Q: What does PBE0-D3(BJ) give for the gas-phase reaction CuCp(CNMe) → CuCp + CNMe (CNMe: methyl isocyanide)?
A: The Cu-C bond distance to the departing ligand in the reactant complex is 1.782 Å, the total Wiberg-Mayer bond order to the dissociating ligand is 0.72, the relaxed force constant of the breaking bond is 274 N/m, the q_Bader(leaving ligand) in the reactant is -0.01 e and the De (frozen fragment geometries) is 231 kJ mol⁻¹.